Calculations on Sr<sub>2</sub>GeS<sub>4</sub> (space group No. 40) with r2SCAN+rVV10 yield an elastic modulus c<sub>11</sub> of 64.0 GPa, an elastic modulus c<sub>12</sub> of 23.1 GPa, an elastic modulus c<sub>13</sub> of 34.7 GPa, an elastic modulus c<sub>22</sub> of 58.0 GPa, an elastic modulus c<sub>23</sub> of 21.2 GPa and an elastic modulus c<sub>33</sub> of 86.3 GPa.
Calculations on Ca<sub>4</sub>FeGa<sub>3</sub>O<sub>10</sub> (space group No. 14) with r2SCAN+U yield a 3d-projected electron count per Fe site in the occupied bands of 5.7, a VBM-referenced center of mass of the occupied Fe 3d partial DOS of -5.64 eV, a 4s-projected electron count per Ga site in the occupied bands of 0.5, a VBM-referenced center of mass of the occupied Ga 4s partial DOS of -6.18 eV, a 4p-projected electron count per Ga site in the occupied bands of 0.8 and a VBM-referenced center of mass of the occupied Ga 4p partial DOS of -3.87 eV.